Computed values

Within AM05, MoWGe2Si2 [I41md] (remark: doubtful: it includes the strain energy of another functional's geometry) is found to have an E_form of -0.34 eV per atom.

Within DFT (r2SCAN), ordered Zr₀.₅Ti₀.₅GeSi [#5] is found to have an E_form of -0.45 eV per atom.